Task: estimate the PBE result for TmTa3O6 (space group P-62m).
Answer: crystal density 10.53 g cm⁻³ and energy relative to competing phases 40 meV/atom

Task: estimate the r2SCAN result for trigonal VBaKO₄ (space group P3̄m1).
Answer: E_form -2.80 eV per atom

Q: What does HSE06 give for RbNaCu2O4 (space group P21/m)?
A: The calculated minimum direct band gap is 3.12 eV.

Task: estimate the r2SCAN result for orthorhombic NbCs₂OBr₅ (space group Cmcm).
Answer: crystal density 4.16 g cm⁻³, energy relative to competing phases 19 meV/atom and cohesive energy per atom 3.72 eV per atom